DFT results

According to RPBE, a single Rh adatom on Rh(111) with 25% of the surface-layer atoms replaced by Sn (remark: not checked against measurements; the added element's arrangement is assumed) has a lowest-barrier direction's hop activation energy of 0.265 eV.

According to r2SCAN+rVV10, Mn/Ru(0001) (single adatom, 1 ML H in fcc hollows) (remark: this method missed its lab check on barriers) has a lowest-barrier direction's hop activation energy of 0.266 eV.

At the r2SCAN+rVV10 level, one O atom adsorbed on bare β-Mo2N-type tetragonal W2N(001) (remark: this method missed its lab check on barriers; the slab's magnetism may be an artefact; the surface is metastable, as it has a lower form) shows a lowest-barrier direction's hop activation energy of 0.605 eV and an adatom migration barrier for hopping in the second most favourable direction of 0.719 eV.

At the PBEsol level, a homoepitaxial W adatom on W(110) (remark: the same calculation in r2SCAN+rVV10 missed its lab check on barriers) shows a lowest-barrier direction's hop activation energy of 0.958 eV.

At the RPBE level, a single Mo adatom on Co(0001) with Au in a quarter of its top layer (remark: not checked against measurements; functionals disagree on its spin; the added element's arrangement is assumed) shows a lowest-barrier direction's hop activation energy of 0.934 eV and a surface exchange barrier of 1.105 eV.

At the RPBE level, an individual Cu adatom on Cu(111) with a 25% monolayer coverage of Cl (remark: not checked against measurements; the added element's arrangement is assumed) shows a lowest-barrier direction's hop activation energy of 0.380 eV.

According to RPBE, an adsorbed Ru monomer on a pseudomorphic Nb double layer on Ta(110) (remark: not checked against measurements; the added element's arrangement is assumed) has a lowest-barrier direction's hop activation energy of 0.452 eV.

At the r2SCAN+rVV10 level, an isolated Ru adatom on Mo(110) with 25% Sb in the top layer (remark: not checked against measurements; the adatom is partly embedded, or the surface buckles under it; the added element's arrangement is assumed) shows a lowest-barrier direction's hop activation energy of 1.085 eV and a surface exchange barrier of 0.271 eV.